Simulation summary

| compound | space group | functional | n(Ta 5d) per atom summed over filled states | n(Mo 4d) per atom summed over filled states | barycentre of the filled part of the Mo 4d band referenced to the Fermi energy [eV] | n(C 2p) per atom summed over filled states | barycentre of the filled part of the C 2p band referenced to the Fermi energy [eV] |
|---|---|---|---|---|---|---|---|
| MoTaC | P4/nmm, tetragonal | r²SCAN | 3.7 | 5.2 | -2.76 | 3.3 | -4.95 |